Calculated properties

compound  system  method  remark  R(H-Si) in the transition-state geometry, new bond [Å]  TS bond length of the Si–H bond that is cleaved [Å]  lower bound on the size of the imaginary frequency along the reaction coordinate at the TS [1/cm]
otherwise clean Si(001)-2x1 strained in plane by +1.5%  reaction SiH2Cl* → SiHCl* + H* (decomposition of an adsorbed fragment; the group's H moves to a surface Si atom that is two bonds from its site) at the two atoms of one dimer (Si-SiH2Cl and Si-Cl), cell cross-section 2.44 nm² parallel to the surface  r2SCAN+rVV10  a bare dimer is flat rather than buckled in some state; on this stretched face a flat dimer may be lower; the reference surface relaxed to a lower form  1.62  2.00  755